Simulation summary

* Al2CS (I-42d), interstitial C: r2SCAN with HSE06 band edges (remark: further charges may be stable) (+/2+) defect level above the top of the valence band 1.34 eV, (+/2+) defect level below the bottom of the conduction band 1.19 eV